First-principles data

| Compound | Space group | Case | Method | Remark | Result |
|---|---|---|---|---|---|
| monoclinic ScHfAu₄ | C2/m, no. 12 | - | DFT-r2SCAN | - | density of states within about 0.2 eV of the Fermi level 0.178 states/eV per atom |
| cubic Cs₂HgF₆ | Fm3̄m, no. 225 | (1 1 0) surface, d_slab = 9.6 Å | r2SCAN+SOC | doubtful: the cells may be in different spin or electronic states, so their differences needn't come from the stated change | density of states within about 0.2 eV of the Fermi level 1.121 states/eV per atom |
| tetragonal Y₂CoZn | P4/mmm, no. 123 | - | DFT-r2SCAN | - | density of states within about 0.2 eV of the Fermi level 0.597 states/eV per atom; mean Fermi velocity 4.336 10⁵ m/s; spin polarisation near the Fermi level -1.33 %; largest spin moment on one atom 1.433 μB |
| tetragonal HfZr₂NbN₄ | P4/mmm, no. 123 | (1 1 0) surface, d_slab = 9.0 Å | r2SCAN+D3(BJ)-ATM | - | density of states within about 0.2 eV of the Fermi level 0.306 states/eV per atom |
| rhombohedral AlSnS₂ | R3̄m, no. 166 | - | DFT-HSE06 | - | density of states within about 0.2 eV of the Fermi level 0.151 states/eV per atom; mean Fermi velocity 9.970 10⁵ m/s |
| Fe5CoPt4 | Pmmm | - | DFT-r2SCAN | - | density of states within about 0.2 eV of the Fermi level 0.652 states/eV per atom; spin polarisation near the Fermi level -63.36 %; shear modulus (Hill average) 74.24 GPa; Young's modulus (Hill average) 199.3 GPa; largest spin moment on one atom 3.319 μB; Poisson's ratio (Hill average) 0.342 |
| hexagonal ZrZn₃ | P6₃/mmc, no. 194 | (0001) surface, d_slab = 10.8 Å | DFT (LDA) | - | density of states within about 0.2 eV of the Fermi level 0.692 states/eV per atom |
| Ca₂Cu₃ | - | film, in (101̄0) orientation,, ~11 Å thick | HISS | doubtful | density of states within about 0.2 eV of the Fermi level 0.463 states/eV per atom |
| Sr6MgAg | I4/mmm | (100) surface, 5.7 Å film | DFT-r2SCAN | doubtful | density of states within about 0.2 eV of the Fermi level 1.178 states/eV per atom |
| CaPtAl2 | - | (11-20) film, about 9 Å thick (on the ordered crystal's own axes), with In for the outermost Al | WC | - | density of states within about 0.2 eV of the Fermi level 0.533 states/eV per atom |
| monoclinic Sr₃Cu₄Al₂ | C2/m, no. 12 | - | DFT-HSE06 | - | density of states within about 0.2 eV of the Fermi level 0.411 states/eV per atom |
| rhombohedral Co₅Pd₃ | R3m, no. 160 | (112̄0) surface, d_slab = 3.9 Å | r2SCAN+rVV10 | - | density of states within about 0.2 eV of the Fermi level 0.871 states/eV per atom; spin polarisation near the Fermi level -59.33 %; largest spin moment on one atom 2.235 μB |
| cubic TaTcIrAl | F4̄3m, no. 216 | - | DFT-PBEsol | - | density of states within about 0.2 eV of the Fermi level 0.052 states/eV per atom; shear modulus (Hill average) 137.4 GPa; Young's modulus (Hill average) 351.8 GPa; elastic constant C11 454.3 GPa; elastic constant C12 172.0 GPa; elastic constant C44 135.0 GPa |
| tetragonal Ta₂WMn | P4/mmm, no. 123 | (1 1 0) surface, d_slab = 8.8 Å | DFT-r2SCAN | doubtful: a missing or small moment may come from starting with too little spin, or none | density of states within about 0.2 eV of the Fermi level 0.807 states/eV per atom |
| Ni2ZrGe2 | I4/mmm | (100) surface, 3.8 Å film | BEEF-vdW | - | density of states within about 0.2 eV of the Fermi level 0.809 states/eV per atom |
| monoclinic Y₃Te₂S₂ | C2/m, no. 12 | (0 0 1) surface, d_slab = 14.4 Å | DFT-r2SCAN | - | density of states within about 0.2 eV of the Fermi level 0.264 states/eV per atom |